Calculated properties

compound; space group; case; method; remark; result; lab value
monoclinic F2LuNPSb; Pm, #6; (010) in-plane biaxial strain of +2.4%, no out-of-plane cell relaxation; DFT (PBE); -; "E(ε) − E(0) 8.282 meV atom⁻¹; average in-plane normal stress (+ tensile, − compressive) 3.111 GPa"; -
monoclinic PbSi7; Pm, #6; -; r2SCAN meta-GGA; -; K0 82 GPa; -
boron nitride (BN); -; sheet; DFT (PBEsol); -; ionization energy 5.89 eV; -
InGaAlP3; C2221; -; PW91; doubtful: it includes the strain energy of another functional's geometry; ΔHf -0.42 eV/atom; -
PbPd2O3; Cmmm; at 12 GPa; WC; -; mean density of states in a window of roughly ±0.2 eV centred on EF 0.691 states/eV per atom; -
tetragonal GeIrPd; P4/nmm, #129; -; DFT-LDA; -; mean density of states in a window of roughly ±0.2 eV centred on EF 0.666 states/eV per atom; -
β-zinc diphosphide; P2_1/c, #14; -; SevenNet-0+D3(BJ) (machine-learned potential); -; ΔHf -0.22 eV/atom; ZnP2 (phase not stated): formation enthalpy = -24.3 kcal/mol (298 K)
rhombohedral Bi2O6RuSc; R3, #146; -; SevenNet-0 (machine-learned potential); without LO-TO splitting; highest Γ-point phonon frequency 586 cm⁻¹; -
monoclinic B4CoCrNi2; Pm, #6; -; r2SCAN meta-GGA; -; mean density of states in a window of roughly ±0.2 eV centred on EF 0.477 states/eV per atom; -
SeSnTe; -; sheet; DFT (PBE); doubtful; electron work function 5.04 eV; -
monoclinic MoSi6VZr; P2, #3; -; MACE-MPA-0 (machine-learned potential); -; lowest Γ-point phonon frequency excluding acoustic modes (imaginary reported as negative) 147.1 cm⁻¹; -
trigonal Mo3SeTaTe7; P3m1, #156; -; DFT-LDA; -; atomic volume 23.8 Å³/atom; -